{"formula": "CaMg2Bi2", "sg": "P-3m1, trigonal", "xc": "DD-r2SCANH with spin-orbit coupling", "calculated bandgap [eV]": 0.84}
{"formula": "ordered In0.5GaAl0.5O3", "sg": "P-1, triclinic", "xc": "HSE06", "calculated bandgap [eV]": 4.16}
{"formula": "CuGeAsSe", "sg": "Pmn2_1, orthorhombic", "xc": "HSE06", "calculated bandgap [eV]": 0.35}
{"formula": "MgInBr3", "sg": "P6_3/mmc, hexagonal", "xc": "HSE06", "calculated bandgap [eV]": 4.14}
{"formula": "SrBe2N2", "sg": "I4/mcm, tetragonal", "xc": "DD-r2SCANH with spin-orbit coupling", "calculated bandgap [eV]": 3.80}
{"formula": "lanthanum borogermanate", "sg": "P3_1, trigonal", "xc": "HSE06", "calculated bandgap [eV]": 6.09}
{"formula": "Zn4Te3Se", "sg": "R3m", "xc": "HSE06", "calculated bandgap [eV]": 1.58}
{"formula": "Ca3SbBO3", "sg": "P6_3/mmc, hexagonal", "xc": "DD-r2SCANH with spin-orbit coupling", "calculated bandgap [eV]": 3.36}